First-principles data

An O atom (bonded to 2 In and 1 Ga; 2.70 Å from the defect) at interstitial H (charge -1; as a hydroxyl; nearest metals Ga at 2.4 Å, Ga at 2.5 Å, Ga at 2.7 Å, Ga at 2.8 Å and In at 3.2 Å) in amorphous InGaO_x (In/Ga = 1/2) was studied in r2SCAN (remark: such values missed their lab check; a learned potential made the glass; it may ionize in a larger cell; metals trap two of the electrons, and in HSE06 such forms are almost never as stable as charge +1), where its ¹⁷O quadrupolar coupling constant C_Q equals 4.57 MHz and its ηQ equals 0.86.

Within r2SCAN, an O atom (bonded to 3 In and 1 Zn at 1.98 to 2.36 Å) in amorphous indium gallium zinc oxide with an atomic ratio of In:Ga:Zn = 2:1:3 (non-defective cell, melt-quench realization 4) (remark: such values missed their lab check; a learned potential made the glass) is found to have a ¹⁷O quadrupolar coupling constant C_Q of -1.84 MHz and a ηQ of 0.75.

Within r2SCAN, an O atom (bonded to 2 Ga and 1 Zn; 3.30 Å from the defect) at an O vacancy holding two H (charge 0; as two H on metals; the missing O was bonded to 3 Ga; nearest metals Ga at 1.7 Å, Ga at 1.9 Å, Ga at 2.1 Å, Zn at 2.9 Å and Ga at 3.0 Å) in amorphous GaZnO_x (Ga/Zn = 5/1) (remark: such values missed their lab check; a learned potential made the glass) is found to have a ¹⁷O quadrupolar coupling constant C_Q of 4.62 MHz and a ηQ of 0.42.

An O atom (bonded to 3 In; 3.25 Å from the defect) at an O vacancy (charge 0; the missing O was bonded to 3 In; nearest metals In at 1.8 Å, In at 1.9 Å, In at 2.4 Å, Zn at 3.0 Å and In at 3.8 Å) in amorphous InZnO_x (In/Zn = 5/1) was studied in HSE06 on r2SCAN geometries (remark: such values missed their lab check; a learned potential made the glass), where its ¹⁷O quadrupolar coupling constant C_Q equals -5.14 MHz.

An O atom (bonded to 3 In and 1 Zn; to 4 In and 1 Zn without the defect; 3.09 Å from the defect) at interstitial H (charge -1; as H on metal; nearest metals In at 2.0 Å, In at 2.1 Å, In at 2.8 Å, In at 3.0 Å and Zn at 3.0 Å) in amorphous In-Zn oxide (In:Zn = 2:1) was studied in HSE06 on r2SCAN geometries (remark: such values missed their lab check; a learned potential made the glass; usually not the lowest form at this charge; includes a lasting rearrangement of the glass), where its ¹⁷O quadrupolar coupling constant C_Q equals 1.26 MHz.

Within LAK on r2SCAN geometries, an O atom (bonded to 2 In and 2 Zn; to 2 In and 1 Zn without the defect; 2.86 Å from the defect) at an O vacancy (charge 0; the missing O was bonded to 1 Ga and 2 Zn; nearest metals Zn at 1.5 Å, Ga at 1.7 Å, Zn at 1.9 Å, Ga at 3.2 Å and In at 3.6 Å) in amorphous indium gallium zinc oxide with an atomic ratio of In:Ga:Zn = 1:4:1 (remark: such values missed their lab check; a learned potential made the glass; includes a lasting rearrangement of the glass) is found to have a ¹⁷O quadrupolar coupling constant C_Q of -3.15 MHz.

An O atom (bonded to 2 In and 2 Zn; 3.23 Å from the defect) at an O vacancy holding one H (charge -1; as H on metal; the missing O was bonded to 1 In and 3 Zn; nearest metals Zn at 1.9 Å, Zn at 2.1 Å, Zn at 2.1 Å, In at 2.2 Å and Zn at 3.1 Å) in amorphous InZnO_x (In/Zn = 1/3) was studied in HSE06 on r2SCAN geometries (remark: such values missed their lab check; a learned potential made the glass; it may ionize in a larger cell; metals trap two of the electrons, and in HSE06 such forms are almost never as stable as charge +1), where its ¹⁷O quadrupolar coupling constant C_Q equals -1.76 MHz.

An O atom (bonded to 4 In at 2.12 to 2.55 Å) in amorphous In2O3 (defect-free, quenched sample 5) was studied in HSE06 on r2SCAN geometries (remark: such values missed their lab check; a learned potential made the glass), where its ¹⁷O quadrupolar coupling constant C_Q equals -1.88 MHz.

An O atom (bonded to 3 In and 1 Ga; 3.03 Å from the defect) at an O vacancy holding one H (charge -1; as H on metal; the missing O was bonded to 1 In, 1 Ga and 1 Zn; nearest metals Ga at 1.6 Å, In at 1.9 Å, Zn at 1.9 Å, Ga at 3.2 Å and In at 3.5 Å) in a-InGaZnO4 cooled at a rate of 3 × 10¹² K/s was studied in LAK on r2SCAN geometries (remark: such values missed their lab check; a learned potential made the glass; metals trap two of the electrons, and in HSE06 such forms are almost never as stable as charge +1; includes a lasting rearrangement of the glass), where its ¹⁷O quadrupolar coupling constant C_Q equals 3.32 MHz.

An O atom (bonded to 2 In and 1 Ga; 2.92 Å from the defect) at an O vacancy (charge 0; the missing O was bonded to 1 In and 2 Ga; nearest metals In at 1.6 Å, Ga at 1.8 Å, Ga at 2.1 Å, In at 2.9 Å and In at 3.6 Å) in amorphous indium gallium zinc oxide with an atomic ratio of In:Ga:Zn = 2:3:1 was studied in r2SCAN (remark: such values missed their lab check; a learned potential made the glass), where its ¹⁷O quadrupolar coupling constant C_Q equals -4.65 MHz and its ηQ equals 0.47.

An O atom (bonded to 1 In and 2 Ga; 3.86 Å from the defect) at an O vacancy with one H 4.3 Å away (charge -1; as H on metal; the missing O was bonded to 1 In and 2 Ga; the metals nearest to the vacant site are Ga at 1.6 Å, Ga at 1.7 Å, In at 1.8 Å, Ga at 2.7 Å and Ga at 4.2 Å) in amorphous InGaO_x (In/Ga = 1/1) was studied in LAK on r2SCAN geometries (remark: such values missed their lab check; a learned potential made the glass; metals trap two of the electrons, and in HSE06 such forms are almost never as stable as charge +1), where its ¹⁷O quadrupolar coupling constant C_Q equals 3.54 MHz.

An O atom (bonded to 1 Ga and 2 Zn; 3.22 Å from the defect) at an O vacancy (charge 0; the missing O was bonded to 1 Ga and 3 Zn; nearest metals Ga at 1.6 Å, Zn at 1.6 Å, Zn at 2.1 Å, Zn at 2.4 Å and Ga at 3.4 Å) in amorphous In-Ga-Zn oxide (In:Ga:Zn = 1:3:6) was studied in r2SCAN (remark: such values missed their lab check; a learned potential made the glass), where its ¹⁷O quadrupolar coupling constant C_Q equals 4.88 MHz and its ηQ equals 0.29.